Simulation summary

Pd2Co3Pt2Ni (space group I-4m2), on the lattice of Fe2Co3Pt2Ni by HSE12 => N(E) within ~0.2 eV of EF 0.287 states/eV per atom, degree of spin polarisation around EF -30.43 %, maximum atom-resolved spin moment 2.427 μB
Nb3Al2 (space group P4/mbm), at 20 GPa by DFT (r2SCAN) => volume strain εV -9.427 %
Ti5Ta (space group P-62m) by DFT (r2SCAN) => average volume per atom 17.5 Å^3/atom
W2MoSiC4 (space group P3m1), P3m1 order with 10% unlike pairs by hybrid DFT (HSE06) (remark: doubtful: it includes the strain energy of another functional's geometry) => ΔHf 0.42 eV atom⁻¹
Cu2Si2PBi3 (space group C2) by SOGGA => N(E) within ~0.2 eV of EF 0.209 states/eV per atom
InCuTiCl6 (space group P312), +0.75% biaxial strain in the (0001) plane by DFT (r2SCAN) => strain energy Es 0.215 meV atom⁻¹, average in-plane normal stress (+ tensile, − compressive) 0.311 GPa
Ti8Al4CN3 (space group P-3m1), -2% uniaxial strain along [1-100] by optB86b-vdW => N(E) within ~0.4 eV of EF 0.444 states/eV per atom
MgMnZn2N (space group P4/mmm), on the lattice of MgMnNi2N by LAK => net magnetization 0.61 Bohr magnetons per atom
La3Cu3Sb4 (space group I-43d), +0.75% biaxial strain in the (110) plane by DFT-PBEsol => average volume per atom 23.4 Å^3/atom
Rh2Ni3 (space group Immm), -0.75% biaxial strain in the (001) plane by DFT-PBEsol => longest Ni bond length in the first coordination shell 2.611 Å, out-of-plane strain normal to (001) 0.756 %
Ca2NiPdO6 (space group R-3), R-3 order with 100% unlike pairs by DFT-PBEsol => relative energy E_rel (reference: R3 ordering) 1.404 meV atom⁻¹
Al2TeO6 (space group P-31m), +1.5% biaxial strain in the (11-20) plane by DFT (r2SCAN) => average volume per atom 9.4 Å^3/atom